## BeAl2SeS3 (space group Pnma), (101) surface
r²SCAN+rVV10 results
surface energy: 0.31 J m⁻²

## rhombohedral Sc₆WO₁₂(0001) surface (space group R3̄)
DFT (r2SCAN) results
surface energy: 0.89 J m⁻²

## Ni3Pt2In2Ga8 (space group R-3m), (0001) surface, no spin
DFT (r2SCAN) results
surface energy: 0.65 J m⁻²

## cubic Cu₂₄Al₇Pb(100) surface (space group Fm3̄m)
DFT (r2SCAN) results
surface energy: 1.56 J m⁻²

## YNi3Cu2 (space group P6/mmm), (0001) surface, no spin
DFT (r2SCAN) results
surface energy: 1.98 J m⁻²

## monoclinic LaY₃Hf₂Ta₂N₁₀(010) surface (space group Pm)
DFT (r2SCAN) results
surface energy: 1.29 J m⁻²

## cubic Ti₂FeCo₃Sn₂(210) surface (space group Pn3̄m)
DFT (r2SCAN) results
surface energy: 2.03 J m⁻²

## tetragonal Sc₃Ag₂Zn₂(110) surface (space group I4mm)
DFT (r2SCAN) results
surface energy: 1.28 J m⁻²